* Ba4HfSnPb2O12 (space group I4/mmm): DFT-LDA (remark: doubtful: it includes the strain energy of another functional's geometry) energy of mixing from Ba2HfPbO6 and Ba2SnPbO6 in the P4/mmm structure -8.418 meV/atom
* TaSi2 (space group P3212), neutral Si vacancy (site 1 of 2), 27-atom cell: r2SCAN meta-GGA mean outward shift of the defect site's first shell of neighbours -0.032 Å, largest shift of a host atom 0.109 Å